crystal  symmetry  case  functional  remark  result
Ba1 Cu2 Rh1  R3m  (11$\bar{2}$0)-oriented surface, 4.3 Å film  DFT-LDA  -  WF 3.3 eV
Ir2 Mg3 Y3 Zn1  P31m  Ta on the Y site, 1 in 9  BEEF-vdW  -  N(E) within ~0.4 eV of E$_{F}$ 0.685 states/eV per atom
C4 Mo2 Ta1 W1  P3m1  -  r²SCAN+rVV10  -  N(E) within ~0.4 eV of E$_{F}$ 0.330 states/eV per atom
Ba6 Pt1 S5  C2/m  neutral Ba self-interstitial, 36-atom cell, from the pure elements  r2SCAN meta-GGA  -  energy of formation 3.1 eV
As5 Ga3 In2  Cm  neutral Ga self-interstitial, 30-atom cell, from the pure elements  r2SCAN meta-GGA  -  energy of formation 2.9 eV
As2 Ge1 Hf6  P31m  neutral Ge-on-As antisite, 27-atom cell, from the pure elements  HSE06 hybrid DFT  doubtful: it includes the strain energy of another functional's geometry  energy of formation 0.4 eV
Mn1 Mo6 Te6  C2/m  neutral O interstitial, 26-atom cell  r2SCAN meta-GGA  not the ground state  N(E) within ~0.4 eV of E$_{F}$ 0.168 states/eV per atom; spin polarization near E$_{F}$ -19.46 %; total magnetic moment per cell 9.715 Bohr magnetons; maximum local spin moment 4.385 Bohr magnetons
As1 Ir1 Zr1  P$\bar{6}$2m  (10$\bar{1}$0)-oriented surface, 11.4 Å film  HSE06 hybrid DFT  doubtful: it includes the strain energy of another functional's geometry  E$_{surf}$ 1.9 J/m²
Cl1 I2 Zr1  Amm2  -  HSE06+D3(BJ)  doubtful  calculated max. energy gap near E$_{F}$ 0.968 eV
B3 Ca4 La1 O10  Cm  -  HISS  -  calculated max. energy gap near E$_{F}$ 6.920 eV; calculated energy separation between the highest filled and lowest empty states 6.920 eV
As1 Bi1 Pd1  P2$_{1}$3  -  GGA-PBEsol  -  calculated energy gap 0.0 eV
TiAl3  I4/mmm  Au substituting for Al (site 5 of 5), 4.17% Au  r2SCAN meta-GGA  -  N(E) within ~0.4 eV of E$_{F}$ 0.407 states/eV per atom
Ag2SnTe3  Cmc21  (110) surface, 6.7 Å film  HSE06 hybrid DFT  -  average nearest-neighbor distance ⟨d$_{NN}$⟩ 2.713 Å; extent of the slab's atomic coordinates along the surface normal 4.990 Å; minimum interatomic distance 2.668 Å
VAl5  -  (10-10) film, about 13 Å thick ({11-20} on the underlying hexagonal axes), with In for the outermost Al  HSE06 hybrid DFT  -  magnetic moment 0.3 Bohr magnetons per atom
C4 N4 Nb5 Zr3  P1  neutral C-on-N antisite (site 2 of 4), 32-atom cell  mTASK  -  N(E) within ~0.4 eV of E$_{F}$ 0.292 states/eV per atom
CsNa2Bi  P-3m1  (10-11) surface, 8.9 Å film  TASK  -  IP 2.3 eV
Hf4 Os1 Ru1 Ti2  P4/mmm  -  GGA-PBEsol  -  calculated energy gap 0.0 eV
Ca1 Co1 F4  I4$_{1}$/a  (001)-oriented surface, 5.5 Å film  GGA-PBEsol  -  electron affinity (EA) 4.4 eV
Rb2Te5  C2/m  (001) surface, 15.3 Å film  r²SCAN+rVV10  -  IP 3.4 eV
Cs1 Na1 S2 Zn1  C2/c  (100)-oriented surface, 10.0 Å film  GGA-PBEsol  -  IP 4.6 eV
Co1 V11  Immm  (001)-oriented surface, 6.1 Å film  GGA-PBEsol  -  N(E) within ~0.2 eV of E$_{F}$ 1.651 states/eV per atom
Cu1 In2 Ni2  P3m1  (11$\bar{2}$0)-oriented surface, 6.3 Å film  r2SCAN meta-GGA  -  calculated energy gap 0.0 eV
SiSn  C2  (100) surface, 3.8 Å film, hydrogen-capped  r2SCAN meta-GGA  -  IP 6.0 eV
Cu1 Gd3 S7 Sn1  P6$_{3}$  -  GGA-PBEsol  -  maximum local spin moment 6.919 Bohr magnetons
Bi2 Pb2 S5  P$\bar{3}$m1  two-dimensional crystal, 1 layer  HSE12  -  electron affinity (EA) 5.1 eV
Cu1 F6 Zr1  C2/m  (001)-oriented surface, 4.1 Å film  r2SCAN meta-GGA  -  magnetic moment 0.1 Bohr magnetons per atom
low-temperature orthorhombic NaCN  Pmmn  (001) surface, 9.7 Å film  GGA-PBEsol  -  E$_{surf}$ 0.5 J/m²
Ru3 Si2 Ta2  R3m  neutral Si-on-Ru antisite (site 1 of 3), 28-atom cell  r2SCAN meta-GGA  doubtful: the moment doesn't fit the electron count, so bands are partly filled on this k-mesh  total magnetic moment per cell 0.759 Bohr magnetons; maximum local spin moment 0.069 Bohr magnetons
C6 Ti5 Zr1  C2/m  (010)-oriented surface, 4.6 Å film  GGA-PBEsol  -  WF 4.1 eV
Ag1 F2 Rb1  R$\bar{3}$m  (11$\bar{2}$0)-oriented surface, 12.3 Å film  HSEsol+SOC  -  IP 5.9 eV
GaAl3PAs3  Amm2  neutral Ga-on-P antisite, 64-atom cell  HISS  -  calculated energy separation between the highest filled and lowest empty states 0.745 eV; total magnetic moment per cell 2 Bohr magnetons; maximum local spin moment 0.299 Bohr magnetons
Au1 Ge2 Zr1  C2/m  neutral Au self-interstitial, 32-atom cell, from the pure elements  r2SCAN meta-GGA  -  energy of formation 1.5 eV